Calculated properties

A surface Co atom (bonded to 9 Co, and to C and O of the adsorbate; level with the adsorbate-free surface's top heavy atom; one of 3 alike) beside intact adsorbed tricarbonyl(1,3-cyclohexadiene)ruthenium on bare Co(0001) (coverage 1.19 per nm²) was studied in r²SCAN ΔSCF on r²SCAN+rVV10 geometries (remark: its lab check passed, but had no case like this; about the mean of a spin-split line), where its Co 2p3/2 CLS relative to the substrate component equals -0.05 eV, its Co 2p3/2 initial-state shift vs. the substrate line equals -0.11 eV and its Co 2p3/2 final-state shift vs. the substrate line equals 0.06 eV.